DFT results

When AlN (aluminium nitride) is calculated with PBEsol, the Debye temperature derived from elastic moduli is 917.4 K. Experiment gives it a Debye temperature of 950 K (hexagonal, from elastic constants, from polycrystalline elastic constants).
We ran MACE-MPA-0+D3(BJ) (machine-learned potential) on Sr2SnTiO6 (space group I4/m) and found that its ΔHf is -2.95 eV per atom.
When Sn₂Ge₃Si₃ (space group #8) (-1% [100] uniaxial strain) is calculated with MACE-MPA-0 (machine-learned potential), the volume is 24.6 Å³ per atom.
We ran r2SCAN on B1 indium mononitride and found that its polycrystalline transverse sound velocity is 3.601 km/s and its Debye temperature derived from elastic moduli is 511.6 K. As measured, InN (P63mc) has a Debye temperature of 660 K (calorimetric, fit over narrow temperature range, heat capacity Debye fit).